Calculated properties

With LAK on r²SCAN geometries, we obtain for an In atom (bonded to 5 O at 2.03 to 2.17 Å) in a-InGaZnO₄ (low density, 5.53 g/cc) (defect-free, melt-quenched sample 4) (remark: such values missed their lab check, which had only other elements; a learned potential made the glass; the sign means little, as η is near 1) a quadrupole coupling constant C_Q of ¹¹⁵In of 207 MHz.